DFT results

r²SCAN run on Pd2Al3 (space group P-3m1), D513 structure, in tension along [10-10], other stresses relaxed finished: d(Pd–Al) of the most stretched bond at tensile strain ε = 12.5% = 2.876 Å, d(Pd–Al) of the most stretched bond at tensile strain ε = 15% = 2.946 Å, d(Pd–Al) of the most stretched bond at tensile strain ε = 17.5% = 3.015 Å, d(Pd–Al) of the most stretched bond at tensile strain ε = 20% = 3.075 Å, d(Pd–Al) of the most stretched bond at tensile strain ε = 22.5% = 3.136 Å, d(Pd–Al) of the most stretched bond at tensile strain ε = 25% = 3.194 Å